Computed values

| Crystal | System | Functional | Remark | Nuclear quadrupole coupling constant C_Q of ¹⁷O [MHz] | Quadrupolar asymmetry |
|---|---|---|---|---|---|
| low-density non-crystalline InGaZnO4 (mass density 5.24 g/cm³) | O atom (bonded to 2 Ga and 2 Zn; 3.34 Å from the defect) at an O vacancy (charge +2; the missing O was bonded to 2 Ga and 1 Zn; nearest metals Ga at 1.8 Å, Ga at 2.0 Å, Zn at 2.3 Å, Zn at 3.0 Å and Zn at 3.7 Å) | r²SCAN | such values missed their lab check; a learned potential made the glass; includes a lasting rearrangement of the glass | 3.74 | 0.27 |